Computed values

BaInSn (space group P$\bar{6}$m2, No. 187) was studied in DFT (r2SCAN), where its wavelength of the reflectance dip equals 480 nm and its reflectance at the dip equals 36 %.
BaLaS2 (space group P63/mmc) was studied in r2SCAN+rVV10, where its unscreened Drude plasma energy equals 3.47 eV, its minimum unscreened plasma energy over polarizations equals 3.38 eV, its position of the lowest plasmon resonance equals 1.75 eV, its width of the transparency window above the plasmon equals 0.00 eV, its solar absorptance at zero transmittance equals 64 % and its T$_{lum}$ (film thickness 10 nm) equals 82 %.
Within DFT (r2SCAN), HfTaTc$_{2}$ (space group Fm$\bar{3}$m, No. 225) is found to have a Hf 5d projected DOS at the Fermi level (states/eV per Hf atom) of 0.24, a Ta 5d projected DOS at the Fermi level (states/eV per Ta atom) of 0.29 and a Tc 4d projected DOS at the Fermi level (states/eV per Tc atom) of 1.10.
Within DFT (r2SCAN), BaAg$_{4}$In$_{6}$ (space group P$\bar{6}$m2, No. 187) is found to have a g(E$_{F}$) of 0.35 per eV per atom.